trigonal TaCS (space group P$\bar{3}$m1) by r2SCAN+rVV10 => mass density 8.17 g/cm^3, energy above the convex hull of competing phases 485 meV atom⁻¹, crystal binding energy relative to isolated atoms 6.79 eV/atom, electronic density of states at the Fermi level N(E$_F$) 0.17 per eV per atom
LiTiSi2O6 (space group C2/c) by DFT (r2SCAN) => mass density 3.23 g/cm^3, energy above the convex hull of competing phases 2 meV atom⁻¹, crystal binding energy relative to isolated atoms 6.24 eV/atom
GdNbN2 (space group R-3m) by DFT (r2SCAN) => mass density 9.22 g/cm^3, energy above the convex hull of competing phases 70 meV atom⁻¹, crystal binding energy relative to isolated atoms 6.50 eV/atom, electronic density of states at the Fermi level N(E$_F$) 0.36 per eV per atom
tetragonal NaSr$_2$Cd$_6$ (space group I4$_1$/amd) by DFT (r2SCAN) => mass density 6.04 g/cm^3, energy above the convex hull of competing phases 20 meV atom⁻¹, crystal binding energy relative to isolated atoms 1.51 eV/atom, electronic density of states at the Fermi level N(E$_F$) 0.47 per eV per atom
hexagonal Ta$_5$Ir$_2$B$_{13}$ (space group P$\bar{6}$m2) by DFT-PBE => mass density 12.35 g/cm^3, crystal binding energy relative to isolated atoms 7.35 eV/atom, electronic density of states at the Fermi level N(E$_F$) 0.23 per eV per atom
cubic CeRh$_6$Sb (space group Fm$\bar{3}$m) by DFT-PBE => mass density 11.39 g/cm^3, energy above the convex hull of competing phases 6 meV atom⁻¹, crystal binding energy relative to isolated atoms 5.60 eV/atom, electronic density of states at the Fermi level N(E$_F$) 0.62 per eV per atom
orthorhombic BaZrTeSe$_2$ (space group Pnma) by r2SCAN+D3 => mass density 5.73 g/cm^3, energy above the convex hull of competing phases 5 meV atom⁻¹
rhombohedral SrIrO$_3$ (space group R$\bar{3}$c) by DFT (r2SCAN) => mass density 8.87 g/cm^3, crystal binding energy relative to isolated atoms 5.28 eV/atom, electronic density of states at the Fermi level N(E$_F$) 0.369 per eV per atom
Ca2CoH5 (space group I4mm) by DFT (r2SCAN) => mass density 2.79 g/cm^3, energy above the convex hull of competing phases 19 meV atom⁻¹, crystal binding energy relative to isolated atoms 3.13 eV/atom
tetragonal La$_2$Co$_2$O$_3$Te$_2$ (space group I4/mmm) by DFT (r2SCAN) => mass density 6.76 g/cm^3
triclinic Hg$_3$WO$_6$ (space group P$\bar{1}$) by r2SCAN+rVV10 => mass density 9.87 g/cm^3, energy above the convex hull of competing phases 56 meV atom⁻¹, crystal binding energy relative to isolated atoms 3.94 eV/atom
tetragonal FeZnGe (space group P4/nmm) by r2SCAN+rVV10 => mass density 7.51 g/cm^3, crystal binding energy relative to isolated atoms 3.57 eV/atom, electronic density of states at the Fermi level N(E$_F$) 0.322 per eV per atom
LiCa4B3N6 (space group Im-3m) by DFT (r2SCAN) => mass density 2.65 g/cm^3, energy above the convex hull of competing phases -41 meV atom⁻¹, crystal binding energy relative to isolated atoms 5.43 eV/atom [measured: density 2.615 g/cm³ (cubic, X-ray density)]
tetragonal EuICl (space group P4/nmm) by r2SCAN+rVV10 => mass density 5.77 g/cm^3, energy above the convex hull of competing phases -31 meV atom⁻¹, crystal binding energy relative to isolated atoms 4.10 eV/atom
monoclinic NiAuSnBi (space group P2$_1$/m) by DFT (r2SCAN) => mass density 11.52 g/cm^3, energy above the convex hull of competing phases 22 meV atom⁻¹, crystal binding energy relative to isolated atoms 3.50 eV/atom, electronic density of states at the Fermi level N(E$_F$) 0.46 per eV per atom
triclinic LiFe$_2$F$_6$ (space group P1) by r2SCAN+U => mass density 3.64 g/cm^3, energy above the convex hull of competing phases 26 meV atom⁻¹
rhombohedral Ca$_2$YTaO$_6$ (space group R3) by DFT (r2SCAN) => mass density 5.42 g/cm^3, energy above the convex hull of competing phases 17 meV atom⁻¹, crystal binding energy relative to isolated atoms 6.79 eV/atom
monoclinic Mn$_7$O$_8$ (space group C2/m) by r2SCAN+U => mass density 5.12 g/cm^3, electronic density of states at the Fermi level N(E$_F$) 0.286 per eV per atom
monoclinic SrMn(PO$_4$)$_2$ (space group C2/c) by r2SCAN+U => mass density 3.74 g/cm^3, energy above the convex hull of competing phases -16 meV atom⁻¹
monoclinic Cu$_2$ZnSnS$_4$ (space group Pm) by DFT (r2SCAN) => mass density 4.72 g/cm^3, energy above the convex hull of competing phases 87 meV atom⁻¹, crystal binding energy relative to isolated atoms 3.53 eV/atom [measured: Cu2ZnSnS4 (tetragonal): density 4.55 g/cm³ (calculated from X-ray cell)]
orthorhombic BiSbSe3 (space group Pnma) by r2SCAN+D4 => mass density 6.67 g/cm^3, energy above the convex hull of competing phases 6 meV atom⁻¹
tetragonal BaMg(OH)$_4$ (space group P4/nmm) by DFT (r2SCAN) => mass density 2.76 g/cm^3, energy above the convex hull of competing phases 184 meV atom⁻¹, crystal binding energy relative to isolated atoms 4.17 eV/atom
tetragonal Mn$_2$MoO$_5$ (space group I4$_1$/amd) by r2SCAN+U+rVV10 => mass density 4.23 g/cm^3
tetragonal CsSiBS$_4$ (space group I$\bar{4}$) by DFT (r2SCAN) => mass density 2.68 g/cm^3, energy above the convex hull of competing phases -4 meV atom⁻¹, crystal binding energy relative to isolated atoms 4.30 eV/atom
orthorhombic AcTaO$_4$ (space group Cmc2$_1$) by DFT (r2SCAN) => mass density 9.18 g/cm^3, energy above the convex hull of competing phases -86 meV atom⁻¹, crystal binding energy relative to isolated atoms 7.34 eV/atom
Na3BN2 (space group P42/mnm) by DFT (r2SCAN) => mass density 2.17 g/cm^3, energy above the convex hull of competing phases 26 meV atom⁻¹, crystal binding energy relative to isolated atoms 3.79 eV/atom [measured: Na3BN2 (monoclinic, P21/c): density 2.15 g/cm³ (X-ray density from lattice parameters)]
Hf3Ir3PbBi2 (space group Imm2) by DFT (r2SCAN) => mass density 14.54 g/cm^3, energy above the convex hull of competing phases 68 meV atom⁻¹, crystal binding energy relative to isolated atoms 5.95 eV/atom, electronic density of states at the Fermi level N(E$_F$) 0.63 per eV per atom
cubic FeCoIrAl (space group F$\bar{4}$3m) by DFT (r2SCAN) => mass density 10.93 g/cm^3, energy above the convex hull of competing phases 71 meV atom⁻¹, crystal binding energy relative to isolated atoms 5.58 eV/atom, electronic density of states at the Fermi level N(E$_F$) 0.15 per eV per atom
Na2ReN3 (space group Cmc21) by DFT (r2SCAN) => mass density 4.76 g/cm^3, crystal binding energy relative to isolated atoms 4.42 eV/atom
monoclinic CuCr$_2$O$_7$ (space group C2) by r2SCAN+U => mass density 3.49 g/cm^3, energy above the convex hull of competing phases 26 meV atom⁻¹
rhombohedral Li$_6$IrPt$_2$ (space group R$\bar{3}$m) by DFT (r2SCAN) => mass density 8.62 g/cm^3, crystal binding energy relative to isolated atoms 3.50 eV/atom, electronic density of states at the Fermi level N(E$_F$) 0.43 per eV per atom
orthorhombic MgTi$_2$B$_2$O (space group Cmmm) by DFT-PBE => mass density 4.06 g/cm^3, energy above the convex hull of competing phases 204 meV atom⁻¹, crystal binding energy relative to isolated atoms 5.87 eV/atom, electronic density of states at the Fermi level N(E$_F$) 0.48 per eV per atom